Computed values

crystal	case	theory	remark	result
SiH4 adsorbate on the (110) face of fluorinated rutile SnO2, 4.7 terminal F/nm² and 4.7 bridging F/nm²	adsorbed without dissociation, 0.78/nm²	r2SCAN+rVV10	at best metastable, as a reacted form is lower in r2SCAN+rVV10	shortest non-bonded adsorbate Si to surface F distance 3.04 Å; largest change in Si-H bond length on adsorption 0.005 Å
SiH4 adsorbed on fluorinated anatase TiO2(101), with 5.2 terminal F and 5.2 bridging F per nm²	coverage 0.86 per nm², intact	r2SCAN+rVV10	-	shortest non-bonded adsorbate Si to surface F distance 3.31 Å; largest change in Si-H bond length on adsorption 0.001 Å
SiH3 adsorbed on fluorinated α-Al2O3(0001), with 15.3 bridging F per nm²	coverage 0.73 per nm², intact	r2SCAN+rVV10	-	shortest non-bonded adsorbate Si to surface F distance 3.58 Å; largest change in Si-H bond length on adsorption 0.001 Å
SiF4 on Si(100)-(2×1) with each dimer atom capped by a single F	adsorbed without dissociation, 0.85/nm²	r2SCAN+rVV10	-	shortest non-bonded adsorbate Si to surface F distance 2.95 Å; largest change in Si-F bond length on adsorption 0.019 Å
Si2Cl6 on fluorinated wurtzite ZnO(10-10) with 11.9 F/nm²	adsorbed without dissociation, 0.75/nm²	r2SCAN+rVV10	the surface is metastable, as it has a lower form; at best metastable, as a reacted form is lower in r2SCAN+rVV10	shortest non-bonded adsorbate Si to surface F distance 2.74 Å; largest Si-Si bond length change upon adsorption 0.037 Å; largest change in Si-Cl bond length on adsorption 0.017 Å
trisilylamine adsorbed on β-Si3N4(0001) with 6.0 F and 6.0 NH per nm²	adsorbed without dissociation, 0.67/nm²	r2SCAN+rVV10	-	shortest non-bonded adsorbate Si to surface F distance 3.07 Å; largest change in Si-N bond length on adsorption 0.015 Å